## TiAl3 (I4/mmm), Br migration by the interstitial mechanism, at rest Br takes a site of Al and pushes that atom out, in the fastest direction, within the (001) plane, under 1 bar each of HBr and H2, as if the solution stayed dilute and no compound formed
r²SCAN + harmonic transition-state theory results
remark: not checked against measurements; one saddle of the network is mostly a move of host atoms, with an assumed prefactor
log₁₀[Φ/(atoms m⁻¹ s⁻¹)] at 100 °C: -69.2
log₁₀[Φ/(atoms m⁻¹ s⁻¹)] at 400 °C: -30.9
log₁₀[Φ/(atoms m⁻¹ s⁻¹)] at 800 °C: -13.0

## orthorhombic (Pca2_1) ZrO$_{2}$(001) ferroelectric capacitor with Ti-terminated TiN(111) electrodes at zero bias, 8 cation planes thick, rock-salt TiN strained to fit the film, abrupt single-domain model, polarization counted from cubic fluorite, with 1 O removed for each outermost cation at its top interface, polarized toward the top interface, at the interface that the polarization points toward
r²SCAN+rVV10 results
remark: not checked against measurements; the film became distorted at an interface; the film reconstructed here
interface distance d from the film's terminal cations to the electrode's first atomic layer: 2.57 Å
Δz$_{buckling}$ (first electrode layer): 0.08 Å
Bader charge per unit area of the electrode half nearer the interface: 0.05 e/nm²

## gas-phase reaction Rh(Me-amd)(CO) + HBr → RhH(Me-amd)Br(CO), Me-amd: N,N'-dimethylacetamidinate
PW6B95-D3(BJ)//ωB97X-D3(BJ) results
remark: the same calculation in ωB97M-V missed its lab check on transition metals' reaction enthalpies
H(products) − H(reactants) at 298 K: -152.7 kJ mol⁻¹

## clean h-La$_{2}$O$_{3}$(0001) surface, F atom (bonded to Mo, and to 2 La of the surface; one of 2 alike) of intact adsorbed MoF6, 0.83 nm⁻² coverage
PBEsol ΔSCF on r²SCAN+rVV10 geometries results
remark: not checked against measurements; partly dissociated, with a bond stretched by over 18%; at best metastable, as a reacted form is lower; a bond of the surface opens; a little less sure, as it converged slowly
F 1s XPS chemical shift referenced to the F atom bonded to Mo in the free MoF$_{6}$ molecule: -4.02 eV

## amorphous 2:1:2 indium-gallium-zinc oxide, O atom (bonded to 4 Zn; 3.68 Å from the defect) at an O vacancy holding two H (charge +2; as one H on metal and a hydroxyl; the missing O was bonded to 3 In and 1 Zn; nearest metals Zn at 1.9 Å, In at 2.1 Å, In at 2.2 Å, Ga at 3.7 Å and In at 3.8 Å)
LAK on r²SCAN geometries results
remark: such values missed their lab check; a learned potential made the glass
¹⁷O quadrupolar coupling constant C_Q: -1.58 MHz

## the reaction CH3CH(CH3)OH* → CH3CH(CH2)OH* + H* on Ru(0001) precovered with 1.3 PhEt per nm², 1.59 nm² cell, PhEt: ethylbenzene
rev-vdW-DF2 results
remark: this method missed its lab check on clean surfaces' barriers
forward activation barrier from the adsorbed reactant: 0.72 eV

## HfN (Fm-3m), freestanding 0.48 nm thick membrane with (110) surface orientation, made, 3-layer slab at 300 K, current in the [1-10] direction
r²SCAN results
remark: not checked against measurements; magnetic here, unlike the bulk, perhaps spuriously
width-normalised Sharvin conductance G$_{Sh}$/W: 5.48 G₀/nm
ballistic conductance per unit cross-sectional area: 0.888 ×10¹⁵ S/m²
(G$_{bal}$/A)/(G$_{bal}$/A)_bulk: 0.769
bulk-normalized conductivity (CRTA, same τ as bulk): 0.431
relative contribution of the majority spin channel to the total ballistic conductance: 67 %

## MFM capacitor at 0 V (ferroelectric: Pca21 Hf$_{0.5}$Zr$_{0.5}$O$_{2}$ (111), both electrodes: Ir (111)), 10-cation-layer film, cation-ordered, fcc Ir electrodes strained to the film's lattice, monodomain, sharp interfaces, polarization referenced to the cubic fluorite phase
PBEsol on r²SCAN+rVV10 geometries results
remark: the same calculation in r2SCAN+rVV10 missed its lab check; includes any change in the interface's bonding
electron barrier with polarization pointing away from the electrode minus that with it pointing toward the electrode: -0.13 eV

## bare Co(0001) slab, C atom (bonded to 3 H and C; 3.4 Å above the adsorbate-free surface's top heavy atom) of intact adsorbed AlEt3, 1.19 nm⁻² coverage
RPBE ΔSCF on r²SCAN+rVV10 geometries results
remark: not checked against measurements; partly dissociated, with a bond stretched by over 18%; at best metastable, as a reacted form is lower
core-level C 1s binding-energy shift (relative to C bonded to 3 H and C in gaseous AlEt3, after adding the adsorbate-free surface's work function): -1.00 eV

## amorphous GeSe2, reaction Ge-Se + H2O → Ge-OH + H-Se of one molecule with one Ge-Se bond, lowest found in a search over such bonds
r²SCAN on r²SCAN+rVV10 geometries results
remark: the same calculation in r2SCAN+rVV10 missed its lab check on reaction energies; a learned potential made the glass
reaction energy relative to the gas-phase molecule and the pristine glass (negative = exothermic): -0.10 eV

## single adatom of F on a one-layer-thick MoTe$_{2}$ sheet
HSE06//r²SCAN+rVV10 results
remark: the same calculation in r2SCAN+rVV10 missed its lab check on barriers
hopping barrier along the easiest diffusion direction: 0.329 eV

## amorphous SiO$_{2}$ with 4.1×10¹⁴ F atoms/cm², etch step (*O)SiF3 + H(g) → *O• + SiHF3(g) (H• breaking the last Si-O back bond, from the Si side; once the site has reacted with 2 HF), bonded neighbors of one Si in the initial state: F (1.56 Å), F (1.57 Å), F (1.57 Å), O (1.60 Å), lateral cell area 1.45 nm²
ωB97M-V//r²SCAN+rVV10 with a CCSD(T) cluster correction results
remark: this method missed its lab check on barriers; one patch of a glass that a learned potential made; one site of one small amorphous model; other bonds change too; semilocal DFT tends to lower or remove radicals' barriers; the surface is metastable, as it has a lower form
barrier height measured from the adsorbed state: 2.20 eV
transition-state energy relative to the separated reactants: 2.21 eV
E$_{a}$,rev (from an intermediate): 1.77 eV
overall activation energy with desorption included, taken as the largest climb from any state to a later one: 2.37 eV